First-principles data

formula	case	theory	remark	core-level C 1s binding-energy shift (relative to C bonded to 3 C in gaseous benzaldehyde) [eV]
amorphous SiO$_2$ surface at a coverage of 4.1 OH per nm²	C atom (in C7H6O; bonded to 3 C) of reacted benzaldehyde (inserted into a surface Si-O bond), coverage 0.69 per nm²	HSE06 ΔSCF on r2SCAN+rVV10 geometries	not checked against measurements; one small patch, and a learned potential made the glass; the surface is metastable, as it has a lower form; other products may be lower	-0.51